crystal & space group & case & theory & remark & E$_{form}$ [eV per atom] & experiment \\
\hline
PbSnSSe & No. 160 & - & DFT-HSE06 & - & -0.48 & - \\
tin disulfide & No. 227 & - & DFT-r2SCAN & - & -0.50 & SnS2 (P-3m1): formation enthalpy -167 kJ/mol (298 K) \\
Zr$_{2}$Ti$_{2}$Te$_{3}$Se$_{4}$S & No. 6 & - & DFT (LDA) & doubtful: it includes the strain energy of another functional's geometry & -1.14 & - \\
Sc$_{2}$CuGe$_{2}$ & No. 12 & - & DFT-PBEsol & - & -0.75 & - \\
Ca2Mn2VO8 & C2 & - & DFT-PBEsol & - & -2.43 & - \\
Sr$_{2}$Ag$_{6}$Sn & No. 164 & - & DFT-PBEsol & - & -0.24 & - \\
TaNbCN & No. 156 & - & rev-vdW-DF2 & doubtful: it includes the strain energy of another functional's geometry & -0.90 & - \\
WMoSTe$_{3}$ & No. 11 & - & rev-vdW-DF2 & - & -0.34 & - \\
NbSe$_{2}$I$_{2}$ & No. 12 & - & rev-vdW-DF2 & - & -0.74 & - \\
WInO$_{4}$ & No. 12 & - & DFT-HSE06 & - & -1.87 & - \\
YTiNbIr2 & I-4m2 & - & rev-vdW-DF2 & doubtful: it includes the strain energy of another functional's geometry & -0.68 & - \\
Nb$_{8}$Ru$_{3}$IrCo$_{12}$ & No. 166 & - & SevenNet-l3i5 (machine-learned potential) & - & -0.19 & - \\
In5Sb2PS3 & Pmm2 & - & SCAN & doubtful: it includes the strain energy of another functional's geometry & -0.40 & - \\
MoPt$_{5}$ & No. 189 & - & DFT-PBEsol & - & -0.19 & - \\
Cs$_{2}$NaFeH$_{6}$ & No. 164 & - & DFT-PBEsol & - & -0.18 & - \\
HgSbAs & No. 156 & - & DFT-HSE06 & doubtful: it includes the strain energy of another functional's geometry & 0.05 & - \\
scandium aluminate & No. 11 & - & MACE-MPA-0 (machine-learned potential) & - & -3.44 & - \\
VTa$_{3}$NbC$_{5}$ & No. 160 & - & DFT (LDA) & doubtful: it includes the strain energy of another functional's geometry & -0.58 & - \\
Bi$_{3}$Sb$_{5}$O$_{4}$S$_{8}$ & No. 44 & - & rev-vdW-DF2 & - & -0.77 & - \\
LiCu$_{3}$Cl$_{4}$ & No. 121 & - & DFT-PBEsol & - & -0.78 & - \\
Mn$_{2}$SnPb$_{3}$ & No. 42 & - & MACE-MPA-0 (machine-learned potential) & - & 0.17 & - \\
LaH$_{2}$Cl & No. 166 & sheet, 1-layer-thick film & DFT (LDA) & doubtful: it includes the strain energy of another functional's geometry & -1.37 & - \\
IrCo & R-3m & - & DFT-HSE06 & doubtful: it includes the strain energy of another functional's geometry & 0.02 & - \\
MnFe$_{4}$Ni$_{5}$ & No. 83 & - & BLYP & doubtful: it includes the strain energy of another functional's geometry & -0.05 & - \\